Simulation summary

reaction NbCl₅(PH₃)(g) → NbCl₅(g) + PH₃(g); r2SCAN-D4//ωB97X-D3(BJ) (remark: not checked against measurements); ΔE_diss(0 K): 0.52 eV
gas-phase dissociation GeMe2(NH2) → GeMe(NH2) + CH3; B2GP-PLYP-D3(BJ)//ωB97X-D3(BJ) (remark: not checked against measurements); ΔE_diss(0 K): 1.46 eV
the gas-phase dissociation RuBr3 → RuBr2 + Br; ωB97M-V//ωB97X-D3(BJ) (remark: not checked against measurements); ΔE_diss(0 K): 1.77 eV
the gas-phase dissociation HfMeF2 → HfMeF + F; ωB97M-V//ωB97X-D3(BJ) (remark: not checked against measurements; the spin-orbit correction may lower a closed shell slightly too much); ΔE_diss(0 K): 6.74 eV
reaction Ru(CO)₂(N₂)(g) → Ru(CO)₂(g) + N₂(g); ωB97M-V//ωB97X-D3(BJ) (remark: not checked against measurements); ΔE_diss(0 K): 0.77 eV
reaction TiHCl₂(g) → TiCl₂(g) + H(g); B2GP-PLYP-D3(BJ)//ωB97X-D3(BJ) (remark: not checked against measurements); ΔE_diss(0 K): 2.34 eV
the gas-phase dissociation ZrF2(OH)2 → ZrF2(OH) + OH; ωB97M-V//ωB97X-D3(BJ) (remark: not checked against measurements); ΔE_diss(0 K): 5.48 eV
reaction Hf(O)H₂(g) → Hf(O)H(g) + H(g); r2SCAN-D4//ωB97X-D3(BJ) (remark: not checked against measurements); ΔE_diss(0 K): 2.90 eV
gas-phase dissociation BMe2(NMe3) → BMe2 + NMe3; B2GP-PLYP-D3(BJ)//ωB97X-D3(BJ) (remark: not checked against measurements); ΔE_diss(0 K): 1.00 eV
gas-phase dissociation GeHMeCl2 → GeHCl2 + CH3; B2GP-PLYP-D3(BJ)//ωB97X-D3(BJ) (remark: not checked against measurements); ΔE_diss(0 K): 3.35 eV
gas-phase dissociation MoO2Cl(OEt) → MoO2Cl + OEt; B2GP-PLYP-D3(BJ)//ωB97X-D3(BJ) (remark: not checked against measurements; a structure keeps a stray imaginary mode); ΔE_diss(0 K): 4.39 eV
gas-phase dissociation RhCp(PF3) → RhCp + PF3; ωB97M-V//ωB97X-D3(BJ) (remark: not checked against measurements; a ground state's spin is unsure); ΔE_diss(0 K): 1.75 eV
gas-phase dissociation ZnMe(OSiH3) → Zn(OSiH3) + CH3; r2SCAN-D4//ωB97X-D3(BJ) (remark: not checked against measurements); ΔE_diss(0 K): 3.08 eV
gas-phase atomization of NI to N + I; B2GP-PLYP-D3(BJ)//ωB97X-D3(BJ) (remark: not checked against measurements); ΔE_diss(0 K): 1.52 eV
gas-phase dissociation AlMe2(OEt) → AlMe2 + OEt; ωB97M-V//ωB97X-D3(BJ) (remark: not checked against measurements; a structure keeps a stray imaginary mode); ΔE_diss(0 K): 5.02 eV
gas-phase dissociation MeSH → CH2SH + H, parent molecule: methanethiol; B2GP-PLYP-D3(BJ)//ωB97X-D3(BJ) (remark: not checked against measurements); ΔE_diss(0 K): 3.94 eV
the gas-phase dissociation Hdmamp → CH3C(CH2)(CH3)OH + NMe2, parent molecule: 1-dimethylamino-2-methyl-2-propanol; B2GP-PLYP-D3(BJ)//ωB97X-D3(BJ) (remark: not checked against measurements); ΔE_diss(0 K): 3.29 eV
gas-phase dissociation GaMe(AsH3) → Ga(AsH3) + CH3; B2GP-PLYP-D3(BJ)//ωB97X-D3(BJ) (remark: not checked against measurements); ΔE_diss(0 K): 2.56 eV
reaction BClI₂(g) → BClI(g) + I(g); PBE0-D3(BJ)//ωB97X-D3(BJ) (remark: not checked against measurements); ΔE_diss(0 K): 3.37 eV
reaction Te(CF₃)Cl(g) → Te(CF₃)(g) + Cl(g); r2SCAN-D4//ωB97X-D3(BJ) (remark: not checked against measurements); ΔE_diss(0 K): 2.59 eV
the gas-phase dissociation GaMe(OSiMe3) → Ga(OSiMe3) + CH3; ωB97M-V//ωB97X-D3(BJ) (remark: not checked against measurements); ΔE_diss(0 K): 0.75 eV
reaction GaCl₂(AsH₃)(g) → GaCl₂(g) + AsH₃(g); ωB97M-V//ωB97X-D3(BJ) (remark: not checked against measurements); ΔE_diss(0 K): 0.32 eV
reaction SbH₂Cl(g) → SbH₂(g) + Cl(g); ωB97M-V//ωB97X-D3(BJ) (remark: not checked against measurements); ΔE_diss(0 K): 3.20 eV
gas-phase dissociation RhCp(chd) → RhCp + chd, chd: 1,3-cyclohexadiene; B2GP-PLYP-D3(BJ)//ωB97X-D3(BJ) (remark: not checked against measurements); ΔE_diss(0 K): 3.89 eV
gas-phase dissociation PMe2(NHtBu) → PMe(NHtBu) + CH3; ωB97M-V//ωB97X-D3(BJ) (remark: not checked against measurements); ΔE_diss(0 K): 2.98 eV
gas-phase dissociation Rh(C5Me5) → Rh + C5Me5; PBE0-D3(BJ)//ωB97X-D3(BJ) (remark: not checked against measurements; a ground state's spin is unsure; an atom's spin-orbit lowering may be too small); ΔE_diss(0 K): 2.83 eV
the gas-phase dissociation C6F6 → C6F5 + F, parent molecule: hexafluorobenzene; PBE0-D3(BJ)//ωB97X-D3(BJ) (remark: not checked against measurements); ΔE_diss(0 K): 5.16 eV
reaction GeCl(NH₂)(g) → GeCl(g) + NH₂(g); B2GP-PLYP-D3(BJ)//ωB97X-D3(BJ) (remark: not checked against measurements); ΔE_diss(0 K): 3.76 eV
the gas-phase dissociation GeHMeCl → GeHCl + CH3; PBE0-D3(BJ)//ωB97X-D3(BJ) (remark: not checked against measurements); ΔE_diss(0 K): 1.83 eV
gas-phase dissociation Mo(NMe2)3 → Mo(NMe2)2 + NMe2; PBE0-D3(BJ)//ωB97X-D3(BJ) (remark: not checked against measurements); ΔE_diss(0 K): 3.07 eV
gas-phase dissociation Hdmpd → CH3CCHC(CH2)CH3 + CH3, parent molecule: 2,4-dimethyl-1,3-pentadiene; PBE0-D3(BJ)//ωB97X-D3(BJ) (remark: not checked against measurements); ΔE_diss(0 K): 3.95 eV
gas-phase dissociation Hf(NEtMe)3 → Hf(NEtMe)2 + NEtMe; r2SCAN-D4//ωB97X-D3(BJ) (remark: not checked against measurements); ΔE_diss(0 K): 4.07 eV